First-principles data

Q: What does HSE06+D3(BJ)//r²SCAN+rVV10 give for a 4-atom Ta cluster on bare Si(100), with buckled dimers (p(2×2)) (unreacted with the surface) (remark: the same calculation in r2SCAN+rVV10 missed its lab check; an atom lies within the surface; may include a change of the surface itself; the program warned about an electronic state; the flat form isn't level)?
A: The energy of the heaped or upright form less the flat-lying form is 2.21 eV.

Q: What does r²SCAN+rVV10 give for a 3-atom W cluster on the bare α-MoO<sub>3</sub>(010) surface (without surface reaction) (remark: this method missed its lab check; an atom lies within the surface; may include a change of the surface itself; rests on an intact structure that is metastable against reacting with the surface; the flat form isn't level)?
A: The energy of the heaped or upright form less the flat-lying form is -0.37 eV.

Q: What does RPBE give for a 6-atom tin cluster on the bare (001) face of β-Mo<sub>2</sub>N (without surface reaction) (remark: the same calculation in r2SCAN+rVV10 missed its lab check)?
A: The energy of the heaped or upright form less the flat-lying form is 0.09 eV.

Q: What does rev-vdW-DF2 give for Ni5 cluster on defective freestanding 1L-MoS<sub>2</sub>, with 1 of every 16 top-face S atoms missing (without surface reaction) (remark: the same calculation in r2SCAN+rVV10 missed its lab check; rests on an intact structure that is metastable against reacting with the surface)?
A: The energy of the heaped or upright form less the flat-lying form is 0.18 eV.